When V_Pt in monoclinic PtN₂S₂ in C2/m is calculated with HSE06 (remark: further charges may be stable), the ε(+/0) − E_v is 0.72 eV, the E_c − ε(+/0) is 1.95 eV, the ε(0/-) − E_v is 2.23 eV, the E_c − ε(0/-) is 0.44 eV, the ε(-/2-) − E_v is 2.42 eV and the E_c − ε(-/2-) is 0.25 eV.